DFT results

compound & symmetry & system & experiment & theory & result \\
\hline
orthorhombic Mo$_2$ReNbSe$_8$ & Pmm2 & - & - & rVV10 & lowest zone-center optical phonon frequency (negative if imaginary) 24.45 cm^-1 \\
triclinic In$_2$Zn$_2$MgSe$_6$ & P1 & -1% (100) biaxial strain & - & DFT-PBEsol & lowest zone-center optical phonon frequency (negative if imaginary) 42.65 cm^-1 \\
tetragonal SnNi$_3$ & I4/mmm & - & - & hybrid DFT (HSE06) & lowest zone-center optical phonon frequency (negative if imaginary) 164.5 cm^-1 \\
BeCdSn2Bi4 & I-4 & - & - & PET-OMat-S (machine-learned potential) & lowest zone-center optical phonon frequency (negative if imaginary) 31.21 cm^-1 \\
trigonal Ba$_3$STe$_2$ & P$\bar{3}$m1 & - & - & DFT-PBEsol & lowest zone-center optical phonon frequency (negative if imaginary) 56.26 cm^-1; relative permittivity ε$_r$ (electronic contribution, averaged over directions) 6.023; mean long-wavelength refractive index 2.454 \\
Co2RuSi2 & I4/mmm & +1% biaxial strain in the (001) plane & - & hybrid DFT (HSE06) & lowest zone-center optical phonon frequency (negative if imaginary) -64.48 cm^-1 \\
rhombohedral AuGeP & R3m & - & - & DFT-PBEsol & lowest zone-center optical phonon frequency (negative if imaginary) 80.30 cm^-1 \\
trigonal Ti$_3$TaSb$_2$P$_2$ & P3m1 & - & - & DFT (r2SCAN) & lowest zone-center optical phonon frequency (negative if imaginary) 92.06 cm^-1 \\
Zr2CuAs4 & P-4m2 & +0.75% biaxial strain in the (001) plane & - & DFT (r2SCAN) & lowest zone-center optical phonon frequency (negative if imaginary) 82.76 cm^-1 \\
tetragonal LiNaTeO$_4$ & I$\bar{4}$ & - & - & hybrid DFT (HSE06) & lowest zone-center optical phonon frequency (negative if imaginary) 142.5 cm^-1 \\
NiO2 & P63mc & +1.5% biaxial strain in the (0001) plane & - & PET-OMat-S+D3(BJ) (machine-learned potential) & lowest zone-center optical phonon frequency (negative if imaginary) 45.01 cm^-1 \\
rhombohedral NiB$_4$ & R$\bar{3}$m & +1% (0001) biaxial strain & - & MACE-MPA-0 (machine-learned potential) & lowest zone-center optical phonon frequency (negative if imaginary) 200.0 cm^-1 \\
LiZnPO4 & I-4 & - & - & AM05 & lowest zone-center optical phonon frequency (negative if imaginary) 161.7 cm^-1 \\
tetragonal CuYOSe & P4/nmm & 7.5 GPa & - & DFT-PBEsol & lowest zone-center optical phonon frequency (negative if imaginary) 84.11 cm^-1; relative permittivity ε$_r$ (electronic contribution, averaged over directions) 8.232; mean long-wavelength refractive index 2.869; Δn (n$_e$ − n$_o$) -0.215 \\
ZrPt3Si2 & P6/mmm & on the lattice of ZrCo3Si2 & - & HISS & lowest zone-center optical phonon frequency (negative if imaginary) -79.73 cm^-1 \\
monoclinic yttrium orthoniobate & P2/c & +2.4% [100] uniaxial strain & - & CHGNet 0.3.0 (machine-learned potential) & lowest zone-center optical phonon frequency (negative if imaginary) 119.8 cm^-1 \\
rhombohedral In$_4$CdP$_4$Se & R3m & lattice fixed to that of CdGa$_4$P$_4$Se & - & DFT (r2SCAN) & lowest zone-center optical phonon frequency (negative if imaginary) -27.96 cm^-1; relative permittivity ε$_r$ (electronic contribution, averaged over directions) 8.240; mean long-wavelength refractive index 2.870 \\
orthorhombic Al$_3$CuNi$_2$ & Cmmm & 20 GPa & - & PET-OMat-S (machine-learned potential) & lowest zone-center optical phonon frequency (negative if imaginary) 97.29 cm^-1 \\
monoclinic Li$_2$RbCs$_3$P$_2$ & Pm & - & - & DFT (r2SCAN) & lowest zone-center optical phonon frequency (negative if imaginary) 37.05 cm^-1 \\
omega-phase zirconium & - & - & Zr (P63/mmc): electron–phonon coupling constant 0.41 (empirical value); Zr (α, hcp, P63/mmc): resistivity 42.1 μΩ cm (293 K) & DFT (r2SCAN) & lowest zone-center optical phonon frequency (negative if imaginary) 89.39 cm^-1; ab-plane electron-phonon resistivity at room temperature 43.13 micro-ohm cm; e-ph coupling constant 0.576; electron mean free path at room temperature 3.630 nm \\
tetragonal Bi$_3$Mg$_4$Cs & P4/mmm & - & - & HSE03 & lowest zone-center optical phonon frequency (negative if imaginary) 36.43 cm^-1 \\
trigonal barium zinc oxide & P3$_1$21 & - & - & PET-MAD-S 1.6 (machine-learned potential) & lowest zone-center optical phonon frequency (negative if imaginary) 73.90 cm^-1 \\
tetragonal ordered Ta$_{2.5}$Nb$_{0.5}$C$_2$ & P4/m & 3 GPa & - & DFT-PBEsol & lowest zone-center optical phonon frequency (negative if imaginary) 93.15 cm^-1 \\
rhombohedral BiAgLi$_2$Cl$_6$ & R3 & - & - & DFT-PBEsol & lowest zone-center optical phonon frequency (negative if imaginary) 46.59 cm^-1; relative permittivity ε$_r$ (electronic contribution, averaged over directions) 4.204; mean long-wavelength refractive index 2.050; Δn (n$_e$ − n$_o$) -0.019 \\
orthorhombic Zn$_3$Hg$_2$S$_2$Te$_3$ & Imm2 & +2% strain along [100], no Poisson relaxation & - & DFT-PBEsol & lowest zone-center optical phonon frequency (negative if imaginary) 13.48 cm^-1 \\
Zn4SSe3 & Cm & - & - & DFT (r2SCAN) & lowest zone-center optical phonon frequency (negative if imaginary) 58.03 cm^-1; relative permittivity ε$_r$ (electronic contribution, averaged over directions) 6.160; mean long-wavelength refractive index 2.482 \\
orthorhombic AlTa$_3$C & Cmcm & lattice fixed to that of Ta$_3$GaC & - & DFT (r2SCAN) & lowest zone-center optical phonon frequency (negative if imaginary) 98.86 cm^-1 \\
K2CaCdBiSb & I212121 & - & - & SevenNet-l3i5 (machine-learned potential) & lowest zone-center optical phonon frequency (negative if imaginary) 35.46 cm^-1 \\
tetragonal MgIn$_2$ & I4/mcm & - & - & HSEsol & lowest zone-center optical phonon frequency (negative if imaginary) 21.44 cm^-1 \\
trigonal Zr$_4$HfS$_3$Se$_7$ & P3m1 & - & - & r2SCAN+D3(BJ) & lowest zone-center optical phonon frequency (negative if imaginary) 13.41 cm^-1 \\
orthorhombic ZnCd$_3$Te$_3$S & Pmm2 & +1% [001] uniaxial strain & - & hybrid DFT (HSE06) & lowest zone-center optical phonon frequency (negative if imaginary) 34.21 cm^-1 \\
tetragonal AlNaGeO$_4$ & I$\bar{4}$ & lattice fixed to that of NaGaGeO$_4$ & - & DFT (r2SCAN) & lowest zone-center optical phonon frequency (negative if imaginary) 118.9 cm^-1; relative permittivity ε$_r$ (electronic contribution, averaged over directions) 2.486; mean long-wavelength refractive index 1.577; Δn (n$_e$ − n$_o$) 0.009 \\